{"formula": "Ta3Ir6CuAu2", "sg": "Immm", "xc": "MACE-MPA-0 (machine-learned potential)", "incompressibility [GPa]": 280}
{"formula": "AlInTe₂", "sg": "No. 140", "xc": "DFT-PBEsol", "incompressibility [GPa]": 28}
{"formula": "La3CuO6", "sg": "P2/m", "xc": "SevenNet-0 (machine-learned potential)", "incompressibility [GPa]": 108}
{"formula": "TiZr₂MoN₄", "sg": "No. 65", "xc": "DFT-PBEsol", "incompressibility [GPa]": 293}
{"formula": "CaZnSi", "sg": "P4/nmm", "xc": "PET-OMAD-S (machine-learned potential)", "incompressibility [GPa]": 58}
{"formula": "K₃CsTe₂", "sg": "No. 115", "xc": "DFT-PBEsol", "incompressibility [GPa]": 13}
{"formula": "AlTa₂C", "sg": "No. 160", "lab value": "AlTa2C (MAX 211): bulk modulus 251 GPa (anvil cell compression)", "xc": "PET-OMat-S (machine-learned potential)", "incompressibility [GPa]": 188}
{"formula": "Ta₄Ti", "sg": "No. 166", "xc": "HISS", "incompressibility [GPa]": 193}
{"formula": "Sn₄Sr₂Sb₃As", "sg": "No. 8", "xc": "DFT-PBEsol", "incompressibility [GPa]": 42}
{"formula": "AlMoTa₂N₂", "sg": "No. 129", "xc": "PET-MAD-S 1.6 (machine-learned potential)", "incompressibility [GPa]": 229}
{"formula": "Pd₂ScLi", "sg": "No. 123", "xc": "PET-OMAD-S (machine-learned potential)", "incompressibility [GPa]": 103}
{"formula": "Ga₂CuNiCo", "sg": "No. 156", "xc": "DFT-HSE06", "incompressibility [GPa]": 143}
{"formula": "TaAlPb₂O₆", "sg": "No. 25", "xc": "DFT-PBEsol", "incompressibility [GPa]": 188}
{"formula": "Zn₄HfZr₃", "sg": "No. 123", "xc": "MACE-MPA-0 (machine-learned potential)", "incompressibility [GPa]": 106}
{"formula": "In₅AuLa", "sg": "No. 123", "xc": "DFT-HSE06", "incompressibility [GPa]": 60}
{"formula": "RhSrAs", "sg": "No. 194", "xc": "GAM", "incompressibility [GPa]": 61}
{"formula": "Cu₃Ta₄", "sg": "No. 191", "xc": "DFT-PBEsol", "incompressibility [GPa]": 204}
{"formula": "Pt₂IrCo₂Gd", "sg": "No. 74", "xc": "MACE-MPA-0 (machine-learned potential)", "incompressibility [GPa]": 176}
{"formula": "AuFe₄Ti", "sg": "No. 216", "xc": "EAM (force field)", "incompressibility [GPa]": 191}
{"formula": "Al₄CdMgO₈", "sg": "No. 216", "xc": "PET-MAD-S 1.6 (machine-learned potential)", "incompressibility [GPa]": 188}
{"formula": "MoTi₂Hf", "sg": "No. 71", "xc": "MACE-MPA-0 (machine-learned potential)", "incompressibility [GPa]": 131}
{"formula": "MgPd2Ga", "sg": "P63/mmc", "xc": "MACE-MPA-0 (machine-learned potential)", "incompressibility [GPa]": 89}
{"formula": "Zn₃Hg₄CdS₈", "sg": "No. 156", "xc": "PET-OMat-S (machine-learned potential)", "incompressibility [GPa]": 55}
{"formula": "ZnV₆Sb", "sg": "No. 200", "xc": "PET-OMat-S (machine-learned potential)", "incompressibility [GPa]": 148}